Computed values

MgCd3Se4 [C2/m] (+1% uniaxial strain along [100]) was studied in CHGNet 0.3.0 (machine-learned potential), where its E_strained − E_unstrained equals 0.235 meV/atom and its axial stress under uniaxial loading (tensile positive) equals 0.280 GPa.

Within HISS, Gd4BiSbO4 [P4/mmm, no. 123] is found to have a mean density of states in a window of roughly ±0.2 eV centred on EF of 0.115 states/eV per atom, a spin polarization near EF of -0.99 % and a largest on-site spin moment of 6.931 μ_B.

Within MN12-SX, arsenic trioxide [P21/m, no. 11] is found to have a calculated Eg of 4.97 eV. In experiments on As2O3 (phase not stated), the band gap is 4.0 eV.

Within r²SCAN+D3(BJ)+SOC, C10H24Cu2N4O8 [P-1, no. 2] (at 2 GPa) (remark: not the ground state) is found to have a calculated Eg of 1.15 eV.

Within PET-OMAD-S (machine-learned potential), B2 PdAl is found to have a bulk elastic modulus of 154 GPa.

Within GW (G₀W₀@r²SCAN), LiBa4Bi3O12 [Im-3m, no. 229] is found to have a calculated smallest direct gap of 2.211 eV and a median photon energy of the optical transitions of 8.841 eV.

RhCuAl4 [C2/m, no. 12] was studied in WC, where its mean density of states in a window of roughly ±0.2 eV centred on EF equals 0.304 states/eV per atom.

ordered In0.25Al0.125Ga0.625P0.75Sb0.25 [Pm, no. 6] was studied in DFT (r2SCAN), where its formation energy equals -0.35 eV atom⁻¹.